DFT results

crystal, symmetry, method, energy of formation [eV per atom]
tetragonal Na₁₃C₄F₁₂, P4/mmm, r²SCAN, -2.31
orthorhombic Na₆SeI, Amm2, r2SCAN+rVV10, -0.72
cubic Ti-W-Re compound TiW₂Re, Fm3̄m, PBE, -0.17
monoclinic lead mercury iodide PbHgI₄, Cm, r2SCAN+rVV10, -0.51
Au2MnAl, Fm-3m, r²SCAN, -0.37
alpha-sodium metathioantimonite, -, r2SCAN+rVV10, -0.81
triclinic K₂P₂O₅, P1̄, r²SCAN, -2.29
InAlSiS4, Fdd2, r²SCAN, -0.86
orthorhombic zirconium monogermanide (ZrGe), Cmcm, r²SCAN, -0.83
hexagonal barium silver selenide BaAg₂Se₂, P6₃/mmc, r2SCAN+rVV10, -1.00
LaZnPO, P4/nmm, r²SCAN, -2.10
rhombohedral potassium gold phosphide K₃Au₃P₂, R3̄m, r2SCAN+rVV10, -0.54
trigonal lithium boride Li₅B₄, P3̄m1, r²SCAN, -0.17
tetragonal barium lead phosphide Ba₈PbP₄, I4̄, r²SCAN, -1.04
LiIBr2, P42/m, r2SCAN+D4, -0.84
triclinic sodium tetrachlorobismuthate (NaBiCl₄), P1̄, r²SCAN, -1.47